First-principles data

PBEsol ΔSCF on r2SCAN+rVV10 geometries run on hydroxylated anatase TiO2(001), with 4.7 terminal OH per nm², Si atom (in C3H9Si; bonded to 3 C, and to O of the surface) of the adsorbed product of the step O-H* + SiMe3(NMe2) → O-SiMe3* + HNMe2, coverage 0.78 per nm² (remark: not checked against measurements; the real surface's full reconstruction is left out; the product may have lower forms) finished: Si 2p3/2 core-electron binding energy shift (ΔCEBE) from Si attached to N and 3 C in an isolated Me3SiNMe2 molecule = 0.05 eV
RPBE ΔSCF on r2SCAN+rVV10 geometries run on 1 ML H(fcc)/Ru(0001), Si atom (in C6H19N2Si, which has no bond to the surface; bonded to 2 N and 2 C) of reacted SiMe2(NMe2)2 (turned into C6H19N2Si (with H from the slab, with no bond to the surface)), coverage = 0.99/nm2 (remark: not checked against measurements; other products may be lower; the hole is probably overscreened in this small cell; a charge-transfer final state, so the main line may lie higher) finished: core-level Si 2p3/2 binding-energy shift (relative to Si bonded to 2 N and 2 C in gaseous SiMe2(NMe2)2, after adding the adsorbate-free surface's work function) = 1.90 eV